DFT results

4H-SiC, Si vacancy adjacent to a Mg-for-Si substitution, 4H polytype, charge state +1, S = 3/2, both on quasi-cubic Si sites, approximately C1 symmetry by DD-PBE0 on HSE06 geometries (remark: a state with opposed spins is lower; the ground state is unsure) -> net spin on all the C atoms 2.77 electrons, net spin on all the Mg atoms 0.05 electrons, net spin on all the Si atoms 0.18 electrons
Si-I, N interstitial adjacent to substitutional C, q = 0, S = 1/2, approximately C1 symmetry by DD-PBE0 on HSE06 geometries -> net spin on all the C atoms 0.03 electrons, net spin on all the N atoms 0.02 electrons, net spin on all the Si atoms 0.95 electrons
C (space group Fd-3m), F on C's site, charge 0, spin 3/2, about C3v symmetry by r²SCAN on HSE06 geometries (remark: a state with opposed spins is lower; not HSE06's ground state) -> net spin on all the C atoms 2.81 electrons, net spin on all the F atoms 0.19 electrons
beta-Si3N4 (space group P63/m), C on N's site next to a vacancy of N, charge +1, spin 1/2, on the N site with 3 Si at a mean 1.74 Å and the N site with 3 Si at a mean 1.74 Å, about C1 symmetry by HSE (remark: this charge is never the stable one) -> net spin on all the C atoms 0.78 electrons, net spin on all the N atoms 0.17 electrons, net spin on all the Si atoms 0.05 electrons